Computed values

DFT-PBEsol run on NiSi (Pnma, No. 62), on the lattice of NiGe finished: electronic DOS in a window of about ±0.2 eV centered on the Fermi energy = 0.341 states/eV per atom
GFN1-xTB (tight binding) run on SiGe (P3m1) finished: C44 = 29.04 GPa, Poisson's ratio (Voigt–Reuss–Hill average) = 0.286, empirically estimated Vickers hardness = 5.685 GPa, polycrystalline longitudinal sound velocity = 5.906 km s⁻¹, isotropic aggregate VS = 3.230 km s⁻¹, θD from elastic constants = 376.1 K